Simulation summary

the bcc W Σ3(111)[1-10] symmetric tilt grain boundary with interstitial B (one boron atom for every 0.17 nm² of grain boundary, elongated normal to it at 0 K with transverse dimensions constrained, 30-site bicrystal of least width 4.5 Å, boundaries separated by 14 Å, strain based on the clean bicrystal's length, positive values tensile) was studied in RPBE (remark: not fully relaxed), where its σn at ε = 24.75% equals 28.6 GPa, its σn at ε = 25.5% equals 28.9 GPa and its σn at ε = 27% equals 28.5 GPa.
the interstitially O-doped Σ9 (114)[1-10] symmetric tilt GB of bcc Mo (one oxygen atom for every 0.21 nm² of grain boundary, elongated normal to it at 0 K with transverse dimensions constrained, 36-site bicrystal of least width 4.5 Å, boundaries separated by 14 Å, strain based on the clean bicrystal's length, positive values tensile) was studied in r²SCAN, where its σn at ε = 12% equals 20.6 GPa.
the Σ11 (113)[1-10] symmetric tilt grain boundary in fcc Cu (0 K tensile test along the boundary normal without Poisson contraction, 22-site bicrystal, smallest width 2.5 Å, boundary separation 12 Å, cutoff energy 450 eV, strain referenced to the pristine bicrystal length, tensile positive) was studied in RPBE (remark: not fully relaxed), where its σn at ε = 21% equals 11.4 GPa.